MgAuGe (F-43m) / r2SCAN / smallest eigenvalue of the plasma frequency tensor 6.53 eV / α_sol (flat surface) 38 % / −Re(ε)/Im(ε) at a wavelength of 633 nm 1.15 / reflectance (633 nm) 65 % / visible light transmission (VLT) at 10 nm film thickness 64 % / absolute reflectance anisotropy between polarizations at 633 nm 0 points
SrPdO2 (P4/mmm) / PBEsol / theoretical energy gap 0.00 eV